DFT results

r2SCAN+rVV10 run on ordered In0.125Ga0.875N in Cm, no. 8 finished: calculated band gap = 1.87 eV
r²SCAN run on V3SiC2 in P6_3/mmc, no. 194, oxygen in an interstitial position (O_i) finished: Eb of one added O atom = 2.21 eV, partial atomic volume of a single added O atom = 6.0 Å3, total magnetic moment of the cell with one extra O atom relative to the pristine cell = 0.00 Bohr magnetons
r²SCAN run on Sc2PtGe in P2_1/m, no. 11 finished: ΔEf = -1.14 eV atom⁻¹
r2SCAN+rVV10 run on CuPdSe2 in Pmna, no. 53 finished: atomic volume = 21.0 Å³/atom
HSE06 run on Nd3Au3Bi4 in I-43d, no. 220 (remark: 4f levels left out) finished: calculated band gap = 0.75 eV
r2SCAN+rVV10 run on HgMnCl4 in R-3m, no. 166 finished: mass density = 4.58 g/cm³, energy relative to competing phases = 24 meV per atom, cohesive energy = 2.81 eV atom⁻¹
r²SCAN run on La2SnAs in Cmcm finished: mass density = 6.26 g/cm³, energy relative to competing phases = 19 meV per atom, cohesive energy = 4.86 eV atom⁻¹, total DOS at the Fermi energy = 0.52 per eV per atom
r²SCAN run on Re3Ni7 in C2/m, no. 12 finished: atomic volume = 11.8 Å³/atom
r2SCAN+U run on Rb2NiO2 in I4/mmm, no. 139, neutral nickel-site vacancy (V_Ni), Ni-rich conditions finished: defect formation energy = 2.53 eV
r2SCAN+rVV10 run on In2TeSe4 in I4/m, no. 87 finished: lowest antisite pair formation energy = 2.13 eV
r²SCAN run on SrZn2O3 in Immm finished: mass density = 5.99 g/cm³, energy relative to competing phases = 33 meV per atom, cohesive energy = 4.27 eV atom⁻¹
r²SCAN run on Sc2Pt3Si5 in Cmc21, (041) surface finished: surface energy = 1.26 J/m²